ordered Hg0.75Cd0.25Te (I-42m) was studied in r2SCAN+rVV10, where its total magnetic moment per atom equals 0.0 μB/atom.

Ir2NiO6 (P321) was studied in r2SCAN, where its total magnetic moment per atom equals 0.2 μB/atom.

YSr4Ba11O16 (I4/mmm) was studied in r2SCAN0, where its total magnetic moment per atom equals 0.0 μB/atom.

Within r2SCAN, CuPbAsO4 (P-1) is found to have a total magnetic moment per atom of 0.0 μB/atom.

Within r2SCAN+rVV10, Mg3Si2Se6 (P-31c) is found to have a total magnetic moment per atom of 0.0 μB/atom.

Within r2SCAN+rVV10, Ru2ScPa (Fm-3m) is found to have a total magnetic moment per atom of 0.0 μB/atom.

Within LDA, V3Ti2C4 (C2/m) is found to have a total magnetic moment per atom of 0.0 μB/atom.

Within HSEsol, Cu3RbS2 (C2/m) is found to have a total magnetic moment per atom of 0.0 μB/atom.

Bi2OSe2 (P4/nmm) was studied in rev-vdW-DF2, where its total magnetic moment per atom equals 0.0 μB/atom.

Within HSE06, AlTaO3 (C2/m) is found to have a total magnetic moment per atom of 0.0 μB/atom.

Within HSE06, RhCr7Mn16O32 (P-1) (remark: the magnetic order is undecided) is found to have a total magnetic moment per atom of 0.1 μB/atom.

Rh3La (R-3m) was studied in r2SCAN, where its total magnetic moment per atom equals 0.0 μB/atom.

Within r2SCAN, InRu4Zr3 (R-3m) is found to have a total magnetic moment per atom of 0.0 μB/atom.

Within r2SCAN, Ti4YN5 (I4/m) is found to have a total magnetic moment per atom of 0.0 μB/atom.

Within r2SCAN, gamma-TeO2 (P212121) is found to have a total magnetic moment per atom of 0.0 μB/atom.

β-antimony tribromide was studied in HSE06+D3, where its total magnetic moment per atom equals 0.0 μB/atom.